DFT results

RP-phase Sr2ZrO4, (001) film at +2% biaxial strain, space group P42/ncm by PBEsol (remark: not checked against measurements) → strain energy relative to the stress-free cell 55.8 meV per formula unit, mean in-plane stress (positive if tensile) 4.1 GPa
gaseous OsC4O4 in the saturated vapor over solid Os3(CO)12, molecular crystal, space group P21/c, 4 formula units per primitive cell by r²SCAN-D4//rev-vdW-DF2 (remark: the same calculation in rev-vdW-DF2 missed its lab check on differences between like compounds; melting and decomposition are ignored; this method overstates metal-organics' vapor pressures, on average over tenfold) → mole fraction (at the temperature where the vapor pressure is 1 Torr) 3.8e-13
t-ZrO2:Yb (P42/nmc) with 18.8% Yb on the cation sublattice and 4.69% charge-compensating V_O on the O sublattice, stress-free, one quasi-random Zr26Yb6O61 cell by LDA (remark: the same calculation in r2SCAN+rVV10 missed its lab check; the polar phase is strongly distorted; nearer to cubic than to tetragonal) → energy relative to the polar Pca21 phase -83.8 meV per formula unit
(0001) intrinsic I2 fault in a disordered hcp Ru0.667Mo0.333 solid solution, without segregation by r2SCAN (remark: this method missed its lab check) → fault energy 332 mJ/m²
gaseous P(OMe), name: methoxophosphorus by binary-encounter-Bethe (BEB) theory on Hartree-Fock orbitals with an ωB97M-V threshold (remark: not checked against measurements) → total electron-impact ionization cross section at 70 eV 7.59 Å², total electron-impact ionization cross section at 100 eV 7.38 Å², total electron-impact ionization cross section at 200 eV 5.86 Å², total electron-impact ionization cross section at 500 eV 3.44 Å², total electron-impact ionization cross section at 1000 eV 2.08 Å²
amorphous In-Ga-Zn-O (In:Ga:Zn = 2:3:1), O atom (bonded to 2 Ga and 1 Zn at 1.83 to 2.00 Å), defect-free, quenched sample 1 by HSE06 on r²SCAN geometries (remark: such values missed their lab check; a learned potential made the glass) → quadrupole coupling C_Q of ¹⁷O 4.35 MHz
MoO2Br2(ads) → MoO2Br(ads) + Br(ads) on Mo(110) at an O precoverage of 10.7 nm⁻², 1.12 nm² cell by harmonic transition-state theory on RPBE//rev-vdW-DF2 (remark: the layer has a lower arrangement that the search missed; the barrier may be too high, as the path starts above the reactants' lowest state; the layer rearranges into a higher form than its reference, and a lower one may exist) → log10 of the reaction probability per collision from the gas (300 °C, if the layer doesn't block it) -4.8
4H-silicon carbide, O interstitial defect paired with Ti at the Si position, 4H polytype, charge 0, Cs symmetry, local vibrational mode: the highest of 2, an asymmetric C-O-Si stretch by RPBE at r²SCAN's lattice (remark: the structure may be metastable in r2SCAN) → harmonic wavenumber 1202 cm-1
amorphous HfO2 film surface with an areal OH density of 6.7/nm², reaction O-H* + HfI4 → O-HfI3* + HI at a full inhibitor layer of trimethoxy(propyl)silane (bound by Si(nPr)(OMe)3 + H* → SiC5H13O2* + CH4O; 2.5 per nm²), 1.19 nm² cell by optB88-vdW//r²SCAN+rVV10 (remark: not checked against measurements; an unconfirmed saddle; one patch of a glass that a learned potential made) → transition-state energy (relative to the separated reactants) 0.49 eV, activation barrier (from the adsorbed state) 1.23 eV, shift of the transition-state energy by the inhibitor (inhibited less uninhibited surface, each at its best site) 2.47 eV
antipolar orthorhombic Pbca Hf0.5Zr0.5O2 with cation fractions of 12.5% yttrium and 12.5% niobium, stress-free, one quasi-random Hf12Zr12Y4Nb4O64 cell by r²SCAN+rVV10 → mean Bader charge of Y 2.24 e, mean Bader charge of Hf 2.73 e, mean Bader charge of Zr 2.69 e, mean Bader charge of Nb 2.88 e, mean Bader charge of O -1.34 e
O–O pair (neutral atoms, isolated), lowest electronic state found by scalar-relativistic r²SCAN → highest occupied orbital energy (0.07 Å apart) -7.82 eV, highest occupied orbital energy (0.1 Å apart) -7.39 eV, highest occupied orbital energy (0.125 Å apart) -7.19 eV, highest occupied orbital energy (0.15 Å apart) -6.64 eV, highest occupied orbital energy (0.2 Å apart) -6.00 eV, highest occupied orbital energy (0.25 Å apart) -5.76 eV
interstitial Li atom in porous organosilicate glass (SiCOH) with two methyls per three Si atoms, charge 0, mean over cells by PBEsol on r²SCAN geometries (remark: not checked against measurements; the glass is a bond-switching model) → barrier to migrate 10 Å from its lowest site 0.40 eV
solution equilibrium HNO3 ⇄ NO3⁻ + H⁺ (solvent: water), ligand, in any protonation state: nitrate by ωB97M-V/SMD//B3LYP-D4 with 12 explicit outer waters plus a DLPNO-CCSD(T) correction found without them (remark: the method's mean absolute error on like measurements is 1.0 log units; a structure keeps a stray imaginary mode; a species often fell apart among outer waters) → pKa at 25 °C -2.0
monoclinic gallium oxide, Na at the Ga position, octahedral Ga site, charge -2, no free-carrier scattering, 1e20 defects/cm³, averaged over directions by PBEsol (partly with r²SCAN force constants) + T-matrix and Boltzmann transport (remark: the same calculation in r2SCAN missed its lab check on dopants that give free carriers; the defect's scattering is probably a little low) → lattice thermal conductivity at 300 K (free paths limited by boundaries to 20 nm) 5.23 W/(m K), lattice thermal conductivity at 300 K (free paths limited by boundaries to 100 nm) 8.29 W/(m K), lattice thermal conductivity at 300 K (free paths limited by boundaries to 1000 nm) 12.4 W/(m K)
gaseous Mo(NH2)2⁻, anion of: diamidomolybdenum by ωB97M-V//ωB97X-D3(BJ) → ground-state spin multiplicity 4
wz-GaN with a cation-site Gd concentration of 8.33%, (0001) film at +3% biaxial strain, one quasi-random Ga44Gd4N48 cell, uniform polarization reversal through the layered hexagonal structure by LDA → spontaneous polarization (half the charge switched along c) 117.3 μC/cm²
amorphous SiO2 film surface with an areal OH density of 4.1/nm², reaction O-H* + Ru(PhEt)(Et-chd) → O-Ru(PhEt)(Et-chd·H)* (Ru(PhEt)(Et-chd) = (1-ethyl-1,4-cyclohexadiene)(ethylbenzene)ruthenium) at a full inhibitor layer of acetic acid (bound by AcOH + OH* → C2H3O2* + H2O; 3.4 per nm²), 1.45 nm² cell by rev-vdW-DF2//r²SCAN+rVV10 (remark: not checked against measurements; a spectator ligand has slipped on or left its metal; an unconfirmed saddle; one patch of a glass that a learned potential made; the slab has a lower form) → transition-state energy (relative to the separated reactants) 2.09 eV, activation barrier (from the adsorbed state) 2.79 eV, shift of the transition-state energy by the inhibitor (inhibited less uninhibited surface, each at its best site) 2.73 eV
a-Al2O3 on a-SiO2, interstitial H (charge -1; 0.3 Å into the amorphous SiO2 from the interface; nearest its centre are H at 0.0 Å, Al at 1.6 Å and Al at 2.0 Å) in a stack by PBEsol on HSE06 geometries (remark: atoms' shifts narrowly missed their lab check; one small model of the interface; includes a wider rearrangement of the stack; atoms move off their sites) → initial-state Al 2p binding-energy shift caused by the defect (one atom 3.5 Å from the defect's centre) -0.26 eV, initial-state O 1s binding-energy shift caused by the defect (one atom 3.5 Å from the defect's centre) -0.45 eV, initial-state Si 2p binding-energy shift caused by the defect (one atom 3.5 Å from the defect's centre) -0.58 eV, initial-state O 1s binding-energy shift caused by the defect (one atom 3.7 Å from the defect's centre) -0.81 eV
Ru (P63/mmc), interstitial F at the prismatic ⟨a⟩ edge dislocation, Burgers vector 1/3⟨11-20⟩, line along [0001], glide plane (1-100), one defect per 8.5 Å of line by PBEsol → distance from F to its nearest atom (at the core) 2.06 Å, Löwdin charge of F (at the core) -0.45 e, distance of its best site from the core's centre 2.2 Å, excess Voronoi volume of its best site in the clean core 10.7 %
polar o-phase (Pca21) ZrO2 (011) film with 12 layers of metal ions and vacuum on both sides, polar axis c, bare, faces named by its polarization as cut by r²SCAN+rVV10 (remark: not checked against measurements; the film left that phase as it relaxed, and what it became depends on the search) → mean cation Bader charge in cation layer 1 (counted from the polarization's positive face) 2.62 e, mean cation Bader charge in cation layer 2 (counted from the polarization's positive face) 2.64 e, mean cation Bader charge in cation layer 3 (counted from the polarization's positive face) 2.66 e, mean cation Bader charge in cation layer 4 (counted from the polarization's positive face) 2.67 e, mean cation Bader charge in cation layer 5 (counted from the polarization's positive face) 2.67 e, mean cation Bader charge in cation layer 6 (counted from the polarization's positive face) 2.67 e
O-site vacancy in amorphous quaternary In–Ga–Zn–O, In:Ga:Zn = 4:2:3 by HSE06 (relaxed in HSE06) (remark: a learned potential made the glass; not checked against measurements) → standard deviation over sites of the lowest single-hop barrier (charge +2, the vacancy moves) 0.33 eV
the reaction SiClN(CH3)2* → SiN(CH3)2* + Cl* on Ni/Si-terminated NiSi(111) by harmonic transition-state theory on optB88-vdW//rev-vdW-DF2 (remark: the same calculation in rev-vdW-DF2 missed its lab check on barriers; the surface itself rearranges) → log10 of the forward rate constant in s⁻¹ (200 °C) 5.3, log10 of the forward rate constant in s⁻¹ (300 °C) 6.6, log10 of the forward rate constant in s⁻¹ (400 °C) 7.6
amorphous In-Ga-Zn-O (In:Ga:Zn = 5:1:6), O atom (bonded to 2 In and 1 Zn; 3.16 Å from the defect) at an O vacancy (charge +2; the missing O was bonded to 1 In, 1 Ga and 2 Zn; nearest metals Zn at 2.0 Å, Ga at 2.1 Å, In at 2.3 Å, Zn at 2.8 Å and Zn at 3.0 Å) by r2SCAN (remark: such values missed their lab check; a learned potential made the glass) → quadrupole coupling C_Q of ¹⁷O 5.16 MHz, field-gradient asymmetry η 0.34
O-deficient site (V_O) with added N close to the a-Al2O3/a-InGaZnO4 interface, 1.5 Å into the amorphous InGaZnO4 from interface 1 by HSE06 (remark: one site in one model; the glass itself may hold the carrier; the passivant doesn't stay bonded at the defect; the defect moves or rebonds away from this site; its depth differs with its charge; this method missed its lab check) → transition level above valence band of amorphous InGaZnO4 (+4/+2) 1.65 eV